Computed values

a-InZnO (In:Zn = 2:1), In atom (bonded to 5 O; 3.73 Å from the defect) at an O vacancy (charge +2; the missing O was bonded to 3 In and 1 Zn; nearest metals Zn at 2.0 Å, In at 2.4 Å, In at 2.5 Å, In at 2.6 Å and In at 3.3 Å) by DFT-r2SCAN (remark: such values missed their lab check, which had only other elements; a learned potential made the glass) => quadrupole coupling constant C_Q of ¹¹⁵In -247 MHz, EFG tensor asymmetry 0.23
a-GaZnO (Ga:Zn = 2:1), O atom (bonded to 2 Ga and 1 Zn; 3.34 Å from the defect) at an O vacancy (charge 0; the missing O was bonded to 2 Ga and 1 Zn; nearest metals Zn at 1.5 Å, Ga at 1.6 Å, Ga at 1.8 Å, Ga at 3.1 Å and Ga at 3.3 Å) by DFT-r2SCAN (remark: not checked against measurements; a learned potential made the glass; with the core hole its sign may differ) => initial-state chemical shift of the O 1s binding energy from its mean in the defect-free film -0.05 eV, O 1s binding energy shift in the initial-state approximation, relative to the same atom without the defect -0.04 eV
AlH(N(CH3)2)(a) → Al(N(CH3)2)(a) + H(a) over Al-terminated Ni2Al3(10-11) by harmonic transition-state theory on optB88-vdW//rev-vdW-DF2 (remark: the same calculation in rev-vdW-DF2 missed its lab check on barriers; an earlier saddle may be higher) => log10 of the forward rate constant in s⁻¹ at 200 °C 7.8, log10 of the forward rate constant in s⁻¹ at 300 °C 8.7, log10 of the forward rate constant in s⁻¹ at 400 °C 9.4, log10(k_rev/s⁻¹) at 300 °C, per site at unit coverages 9.4
pristine β-Si3N4(0001), Cl atom (bonded to Si; Cl-Si 2.20 Å) of intact adsorbed Si2Cl6, θ = 0.67 nm⁻² by r²SCAN+rVV10 (remark: the surface is metastable, as it has a lower form; partly dissociated, with a bond stretched by over 18%; at best metastable, as a reacted form is lower) => height above the topmost non-hydrogen atom of the adsorbate-free surface 3.5 Å
alpha-Al2O3 (R-3c), F on O's site next to interstitial H, net spin 1 μB at charge +3 and 0 μB at charge +2, in a metastable form at charge +3 by DD-r²SCAN (remark: the pair isn't bound at some charges; such barriers missed their lab check, and real ones can be far lower) => classical barrier for hole capture at charge state +2 (configuration-coordinate diagram) 0.03 eV, Marcus barrier height for hole trapping at the defect with charge +2 0.04 eV
O vacancy near the interface of ZrO2 on SiO2 on Si(001), 0.4 Å into the amorphous SiO2 from interface 3, the second interface of SiO2 with ZrO2, at a site bonded to 1 Si + 2 Zr, Fermi level at the VBM of Si, against O2 molecules by DFT-r2SCAN (remark: one site in one model; not checked against measurements) => defect formation energy E_f for q = +2 6.43 eV, defect formation energy E_f for q = 0 5.66 eV
c-BN, pair made of a substitutional Si impurity at the B site and a N vacancy, defect charge -1, electron spin 1/2, point symmetry ~C1 by DD-PBE0 on HSE06 geometries => total spin population on the B atoms 0.60 electrons, total spin population on the N atoms 0.21 electrons, total spin population on the Si atoms 0.19 electrons
TiN (Fm-3m), ordered Zr-for-Ti substitution (1 per 8 Ti sites), neutral Ti7ZrN8 cell of symmetry Fm-3m, in tension along [100], other stresses relaxed by DFT-r2SCAN => transverse strain perpendicular to the loading direction and to [010] at 1% tensile strain -0.2 %, transverse strain perpendicular to the loading direction and to [010] at 2.5% tensile strain -0.4 %, transverse strain perpendicular to the loading direction and to [010] at 5% tensile strain -0.8 %, transverse strain perpendicular to the loading direction and to [010] at 7.5% tensile strain -1.2 %, transverse strain perpendicular to the loading direction and to [010] at 10% tensile strain -1.5 %, transverse strain perpendicular to the loading direction and to [010] at 12.5% tensile strain -1.8 %
F-terminated amorphous SiO2 (4.1 F nm⁻²), surface Si atom (bonded to F and 3 O, and to N of the adsorbate; 1.4 Å below the adsorbate-free surface's top heavy atom) beside intact adsorbed 1,2,4-triazole, θ = 0.69 nm⁻² by HSE06 ΔSCF on r²SCAN+rVV10 geometries (remark: its lab check passed, but had no case like this; one small patch, and a learned potential made the glass; the surface is metastable, as it has a lower form) => Si 2p3/2 binding energy (referenced to the vacuum level of the adsorbate-free surface, calibrated to one measured line) 109.61 eV, Si 2p3/2 relative binding energy (substrate line set to zero) 0.04 eV
an O vacancy in amorphous In-Ga-Zn oxide (In:Ga:Zn = 1:3:6), 154-atom sample no. 6 by HSE06 + transition-state theory with r²SCAN prefactors (remark: a learned potential made the glass; not checked against measurements; corrected for the glass's own relaxation) => base-10 logarithm of the defect diffusivity in cm²/s at 100 °C in the +2 charge state -21.4
H interstitial in amorphous In-Ga-Sn-O (In:Ga:Sn = 4:1:1), sample #6 (155 atoms), Fermi level at the CBM, relative to ½H2 by DFT-HSE06 (remark: a learned potential made the glass; the activation energy is too high, to judge by measurements on In-Ga-Zn oxides) => E_f + E_m (lowest formation energy, long-range migration barrier), q = +1 -0.15 eV
bare Pt(111) substrate, ordered monolayer of the thiol C2H6S (R-SH → RS* + ½ H2, R = ethyl), surface density 4.28 molecules per nm², 2 in each cell by rev-vdW-DF2 => average number of bonds between adsorbate and surface, N_b 2.5 per molecule, mean molecule–substrate sulfur–platinum bond distance 2.43 Å
reaction Rh(EtCp)* + O* → Rh* + cyclo[C(CH2CH3)CH(O)CHCHCH]* on Rh(100) by RPBE//rev-vdW-DF2 (remark: this method puts whole depositions too far uphill) => reaction energy at infinite separation of the adsorbed species 1.04 eV
HCOOH* → COOH* + H* on Ru(0001) with 1.9 chd per nm², 1.59 nm² cell, chd: 1,3-cyclohexadiene by RPBE//rev-vdW-DF2 (remark: the clean surface's cell may differ in width) => E_TS(covered) − E_TS(clean), both relative to the gas phase 0.20 eV
polar orthorhombic HfO2 (Pca21), pair made of a substitutional Al impurity at the Hf site and a substitutional Ta impurity at the Hf site, most stable geometry for each charge state by DFT-r2SCAN (remark: not checked against measurements) => (1+/0) CTL above the VBM 0.22 eV, ∂(ε(+1/0) − E_VBM)/∂P -1 meV/GPa, d[E_C − ε(+1/0)]/dP 12 meV/GPa
the aqueous conversion of [Ce(C2H4NO2)2(OH)(H2O)3] (dodecahedral, doublet, ligand bound by 2 amine N and 2 carboxyl O) to [Ce(C2H4NO2)2(OH)(H2O)2] (pentagonal bipyramidal, doublet, ligand bound by 2 amine N and 2 carboxyl O), balanced by liquid water; ligand, in any protonation state: glycinate by LC-ωPBE-D3(BJ)/SMD//B3LYP-D4 with no outer waters (remark: not checked against measurements) => standard Gibbs free energy change at 25 °C -10.6 kJ/mol
combined attack of HF and H3O⁺ on a SiF3-N(CH3)SiH3 cluster representing SiCN with Si–N bond rupture in aqueous medium, 1 M pre-complexed etchant, +3 explicit H2O, associative route by ωB97M-V/SMD//B3LYP-D4 (remark: this method missed its lab check; in ωB97M-V/SMD it lies below a neighboring minimum, so is no barrier from that side) => relative Gibbs energy of TS2 (hydrogen transfer, 25 °C, separated reactants as zero) 23.6 kJ/mol
amorphous In-Ga-Zn oxide (In:Ga:Zn = 5:1:6), Zn atom (bonded to 4 O; 3.40 Å from the defect) at interstitial H (charge +1; as a hydroxyl; nearest metals In at 2.4 Å, Zn at 2.5 Å, In at 2.6 Å, In at 2.7 Å and In at 3.0 Å) by LAK on r²SCAN geometries (remark: such values missed their lab check; a learned potential made the glass) => ⁶⁷Zn C_Q 28.9 MHz
ordered Hf0.5Zr0.5O2 (Pc), pair made of a substitutional Al impurity at the Hf site and a substitutional Ti impurity at the Hf site, polar orthorhombic phase, Hf and Zr in alternate (001) planes, charge -2, spin 1/2, about C1 symmetry, nucleus: Zr with 7 O at 2.05 to 2.24 Å, 3.39 Å from the atom with the most spin by DFT-HSE06 => N↑ − N↓ in the atom's Voronoi cell 0.003 electrons, local s-channel spin population (PAW-sphere projection) 0.001 electrons, atomic d spin population ρ_d (PAW sphere) 0.002 electrons
adsorbate-free W(110), band of the umbrella of CH3 bonded to Si (one mode per cell) at the reacting site after the step SiMe3(NMe2) → SiMe3* + NMe2*, in-plane cell area of 1.1 nm² by r²SCAN+rVV10 (remark: such values missed their lab check in r2SCAN+rVV10; the product may have lower forms) => harmonic frequency 1229 cm-1, harmonic band position after H → D exchange 961 cm-1
an N vacancy near the interface of Si3N4 on Si(001), 0.5 Å into the Si from interface 2, at a site bonded to 3 Si by DFT-HSE06 (remark: one site in one model; the carrier is trapped on other atoms nearby; its rebonding leaves an atom further out short of a bond; not converged with the cell's size; this method missed its lab check) => effective electron correlation energy, U_eff, of the defect in charge state 0 0.42 eV
MgO (Fm-3m), Nb on Mg's site, charge +2, spin 1/2, about D4h symmetry, nucleus: O with 6 Mg at 2.05 to 2.12 Å, 4.7 Å from the atom with the most spin, mean of 8 alike by r²SCAN on HSE06 geometries => nuclear quadrupole coupling constant of ¹⁷O -0.08 MHz, N↑ − N↓ in the atom's Voronoi cell 0.001 electrons
C (Fd-3m), Al on C's site at the 30° Shockley partial, Burgers vector 1/6⟨112⟩, line along ⟨110⟩, glide plane (111), core structure: glide set, with its core atoms paired along the line, one defect per 10.1 Å of line by DFT-r2SCAN (remark: not checked against measurements) => ε(+1/0) − E_VBM,bulk at the core 0.18 eV, ε(0/-1) − E_VBM,bulk at the core 0.93 eV, (0/-1) transition level above the bulk valence band maximum for the defect in bulk material 0.64 eV
RhAl (Pm-3m), substitutional Mn impurity at the Rh site, rich limits from the elemental reference phases or the onset of spontaneous vacancy formation, neglecting secondary compound phases by PBEsol on r²SCAN geometries (remark: not checked against measurements) => heat of solution of bulk manganese at the Rh-rich limit 1.55 eV, heat of solution of bulk manganese at the Al-rich limit -0.39 eV